Simulation summary

transition-state theory on ωB97M-V//r2SCAN+rVV10 predicts that the reaction EtOH → OEt* + H* (by O-H scission, opening one of the surface's Si-O bonds; EtOH = ethanol) on methylated a-SiO2 (SiOCH model) with 2.8 Si-CH3 and 1.4 OH per nm² (in-plane cell area 1.45 nm², pressure of the gas 10 Pa) (remark: r2SCAN+rVV10 missed its lab check on sticking probabilities; one patch of a glass that a learned potential made; the product can fall back, so it assumes a further step that takes 1 s; the slab may have a lower form) has a common logarithm of the net per-site reaction rate in s⁻¹ at 150 °C, competition from other reactions ignored of -3.8, a common logarithm of the net per-site reaction rate in s⁻¹ at 250 °C, competition from other reactions ignored of -5.5, a common logarithm of the net per-site reaction rate in s⁻¹ at 350 °C, competition from other reactions ignored of -6.7 and a common logarithm of the net per-site reaction rate in s⁻¹ at 450 °C, competition from other reactions ignored of -7.5.